DFT results

r²SCAN+rVV10 run on amorphous silicon calcium phosphorus aluminum oxide (Si0.59Ca0.18P0.17Al0.06O1.875) (remark: a learned potential made the glass) finished: harmonic phonon specific heat at 500 K = 0.942 J/g·K, harmonic phonon specific heat at 600 K = 1.00 J/g·K